[PBEsol+DMFT] indium cobalt bismuth antimonide (In4Co4BiSb3) (P-43m), ε = +2% along [110], all other strain components zero: largest persistent d-electron local moment in the paramagnet = 0.187 μ_B, largest equal-time local magnetic moment of any d shell = 1.363 μ_B, quasi-particle mass in units of the bare band mass = 1.318
[DFT-PBEsol] niobium tungsten vanadium carbide (Nb2WVC4) (P3m1) (remark: without LO-TO splitting): ω_max(Γ) = 716 1/cm
[DFT (r2SCAN)] cinnabar-type CdTe (P3121), +0.5% strain applied along the [1-100] axis: average transverse strain = -0.148 %
[SG4] CuAsTe (Pmn21): D(E) averaged from about 0.2 eV below to about 0.2 eV above E_F = 0.402 states/eV per atom